Simulation summary

Ni(110) slab, initially bare, with H surface coverage of 2.9 atoms per square nanometre, 0.68 nm² surface cell | r2SCAN+rVV10 (remark: from a provisional projection; its electronic state is in doubt) | back-bond strength as mean ICOHP before modification, Ni–Ni bonds that stay intact at surface Ni bonding to 1 added H: -1.10 eV | bond-averaged ICOHP for intact back bonds from surface Ni with 1 added H to neighboring Ni, after modification: -1.01 eV